Computed values

When C9H14N3O10S3Tb (space group P-1) is calculated with r2SCAN+rVV10, the mean Bader basin volume (N) is 14.9 Å³, the mean Bader basin volume (H) is 3.4 Å³, the mean Bader basin volume (Tb) is 13.1 Å³, the mean Bader basin volume (C) is 6.6 Å³, the mean Bader basin volume (O) is 16.0 Å³ and the mean Bader basin volume (S) is 25.1 Å³. We ran r2SCAN+U on tetragonal Cl5Rb2SU (space group I4mm) and found that its mean Bader basin volume (Rb) is 29.8 Å³, its mean Bader basin volume (U) is 17.6 Å³, its mean Bader basin volume (S) is 36.1 Å³ and its mean Bader basin volume (Cl) is 33.5 Å³. We ran r2SCAN+U on orthorhombic CoF6K2Na (space group Immm) and found that its mean Bader basin volume (K) is 18.8 Å³, its mean Bader basin volume (Na) is 7.3 Å³, its mean Bader basin volume (Co) is 7.0 Å³ and its mean Bader basin volume (F) is 14.7 Å³. When monoclinic FeNNa (space group P2_1/c) is calculated with r2SCAN, the mean Bader basin volume (Na) is 9.2 Å³, the mean Bader basin volume (Fe) is 16.1 Å³ and the mean Bader basin volume (N) is 17.0 Å³.